Computed values

gaseous TaF5(NCMe)⁻, doublet, anion of: (acetonitrile)pentafluorotantalum; ωB97X-D3(BJ); largest F-Ta-N angle 179 degrees
gas-phase dissociation APTES → CH3CH2OSi(O)(OCH2CH3)CH2CH2CH2NH2 + C2H5, parent molecule: (3-aminopropyl)triethoxysilane; r2SCAN-D4//ωB97X-D3(BJ) (remark: not checked against measurements); bond dissociation energy at 0 K 3.39 eV
Sc-doped wurtzite AlN (33.3% of cations replaced), dopants in full columns along [0001], stress-free, Al32Sc16N48 cell, uniform polarization reversal through the layered hexagonal structure; DFT (r2SCAN) (remark: not checked against measurements); switching barrier 119.1 meV per formula unit; energy of the reversed state relative to the start, with the dopants left in place 0.0 meV per formula unit
a-InGaZnO (In:Ga:Zn = 1:3:2), O atom (bonded to 1 In and 2 Ga; 2.69 Å from the defect) at interstitial H (charge -1; as a hydroxyl; nearest metals Zn at 2.5 Å, In at 2.7 Å, Ga at 2.8 Å, In at 2.8 Å and In at 3.0 Å); DFT (r2SCAN) (remark: not checked against measurements; a learned potential made the glass; metals trap two of the electrons, and in HSE06 such forms are almost never as stable as charge +1; includes a lasting rearrangement of the glass; without the cell's charged background, about 0.2 eV higher per unit of positive charge; with the core hole its sign may differ); initial-state O 1s binding-energy shift (relative to its element's mean in the defect-free film) 0.12 eV; initial-state O 1s binding-energy shift (relative to the same atom without the defect) -0.37 eV